Computed values

We ran PBE on tetragonal Cu2LuSi2 (I4/mmm) and found that its crystal density is 7.74 g cm⁻³, its decomposition energy (negative if stable) is -72 meV per atom, its cohesive energy (E_coh) is 4.60 eV/atom and its total DOS at the Fermi energy is 0.21 per eV per atom.

We ran HSE06 on hexagonal LuRbSe2 (P63/mmc) and found that its calculated direct band gap is 3.61 eV.

We ran r²SCAN on a (210)-oriented surface of cubic GaPt (P213) and found that its γ_surf is 1.30 J/m².

We ran r²SCAN on hurlbutite (Be2CaO8P2) and found that its magnetic moment is 0.00 μB/atom.

When WO3 (P21/c) is calculated with HSE06, the calculated direct band gap is 3.11 eV. As measured, WO3 (monoclinic, P21/c) has a band gap of 2.8 eV.

When MoS2, doped with 10^19.5 cm⁻³ Nb, grown at 1000 °C with anion share 0.3 and 10^−3.5 bar of hydrogen, annealed at 425 °C is calculated with VASP (PBEsol) (remark: hydrogen from H2 or its compound with the anion, whichever gives it the lower chemical potential), the log10 of the hole concentration in cm⁻³ is 19.04 and the thermodynamic supersaturation is -0.627 eV.

When tetragonal GeNd2Ni4P3 (P4mm) is calculated with r²SCAN, the cell volume per atom is 15.2 Å³/atom.

We ran r²SCAN on TiNb4GaSn2 (I4/mcm) and found that its formation enthalpy is -0.35 eV/atom.

When HfN/HfO2/SiO2 (t_HfO2 = 2.1 nm, t_SiO2 = 0.5 nm, O plane with 2 C + 1 N, 2nd plane with 3 C + 1 vac.) is calculated with Tsu-Esaki tunnelling with the PBEsol/HSE06 barrier and PBEsol band mass, the log₁₀ of the gate current density Jg is -2.24 A/cm².

We ran r2SCAN+rVV10 on monoclinic O3Rb2Sn2 (P21) and found that its crystal density is 4.45 g cm⁻³ and its cohesive energy (E_coh) is 4.03 eV/atom.

We ran r²SCAN on monoclinic CuIrMo (P2/m) and found that its cell volume per atom is 14.0 Å³/atom.

We ran r²SCAN on tetragonal Al8Ni4Sc (I4/mmm) and found that its crystal density is 4.60 g cm⁻³, its decomposition energy (negative if stable) is 8 meV per atom, its cohesive energy (E_coh) is 4.56 eV/atom and its total DOS at the Fermi energy is 0.34 per eV per atom.